When transition state 2 in the aqueous-phase scission of the Sn-O bond of SnF₃-OSn(OH)₃, a cluster model of SnO₂, by intact-O-O H₂O₂ (3 further explicit waters, etchant at 1 mol/L, a path on which the metal first binds the new group; at this point: 2 H transfers) is calculated with ωB97M-V/SMD//B3LYP-D4, the Wiberg bond index of the Sn–O bond to the leaving group is 0.59, the net atomic charge of the tin centre from intrinsic atomic orbitals is 2.06 e and the IAO partial charge of the leaving oxygen atom is -1.01 e.
We ran ωB97M-V/SMD//B3LYP-D4 on the third transition state in the aqueous cleavage of the Sn-O bond of Sn(OH)3-OIn(OH)2(H2O) (a cluster model of an oxide of In, Ga, Zn or Sn, such as IGZO or ITO) by HF with H3O⁺ (3 further explicit waters, etchant at 1 mol/L, its parts already together, a path on which the metal first binds the new group; at this point: Sn-O breaks) and found that its Wiberg bond index of the Sn–O bond to the leaving group is 0.07, its net atomic charge of the tin centre from intrinsic atomic orbitals is 2.00 e and its IAO partial charge of the leaving oxygen atom is -0.72 e.